Computed values

| Compound | Space group | Case | Functional | Remark | Result |
|---|---|---|---|---|---|
| rhombohedral BiNaS2 | #166 | under biaxial strain of -1.5% in the (0001) plane | DFT-PBE | - | mean atomic volume 24.0 A^3/atom |
| InGaS2 | P-6m2 | - | SevenNet-0 (machine-learned potential) | doubtful: it includes the strain energy of another functional's geometry | E_form -0.56 eV/atom |
| cubic InCu | #221 | - | DFT-PBE | - | mean atomic volume 17.9 A^3/atom |
| Mg3Cu3Sb4 | P-43m | - | DFT (LDA) | - | mean atomic volume 23.6 A^3/atom |
| rhombohedral BiSbSeTe2 | #160 | - | PET-OMat-S+D3(BJ) (machine-learned potential) | - | C44 31.30 GPa |
| ScAlN2 | P4/mmm | +3% shear strain between [100] and [001] | optB86b-vdW | - | theoretical minimum direct energy gap 0.607 eV |
| rhombohedral MoSeTe | #160 | [1-100]–[0001] shear strain: +1.5% | PBE+D3(BJ) | - | average nearest-neighbor distance 2.594 angstrom; minimum first-shell coordination distance d_min of Mo 2.535 angstrom; distance from molybdenum to the furthest atom in its first coordination sphere 2.714 angstrom |
| monoclinic Al3GaZn2O8 | #8 | under biaxial strain of -4.5% in the (010) plane | DFT (LDA) | - | me* 0.33 mₑ |
| orthorhombic MoW2Si6 | #21 | under biaxial strain of -0.5% in the (010) plane | PET-MAD-S 1.6 (machine-learned potential) | - | elastic strain energy 1.040 meV/atom; mean in-plane stress σ∥ (positive = tensile) -2.447 GPa |
| trigonal SnSi5 | #156 | under biaxial strain of +1.2% in the (0001) plane | DFT-r2SCAN | - | unit-cell parameter a 4.023 angstrom; lattice parameter c 9.734 angstrom; mass density 3.153 g/cm^3; average nearest-neighbor distance 2.393 angstrom; minimum first-shell coordination distance d_min of Si 2.342 angstrom; distance from silicon to the furthest atom in its first coordination sphere 2.600 angstrom |
| Ta2Si | I4/mcm | +1% biaxial strain in the (100) plane | DFT (LDA) | - | lowest optical-branch frequency at the BZ center (negative for an imaginary mode) 103.6 cm-1 |
| orthorhombic GaIn3As3Sb | #38 | - | DFT-PBEsol | - | mean atomic volume 28.4 A^3/atom |
| Ge2Sc2S2Te3 | Cm | - | WC | - | mean atomic volume 25.4 A^3/atom |
| orthorhombic Ga4Ta2ScYAs4 | #21 | - | PW91 | - | theoretical band gap Eg 0.00 eV |
| tetragonal SnPbAl2Mn2 | #99 | - | MACE-MPA-0 (machine-learned potential) | - | E_form 0.01 eV/atom |
| Pb2ZrGeO6 | Amm2 | - | DFT-PBEsol | - | mean atomic volume 13.5 A^3/atom |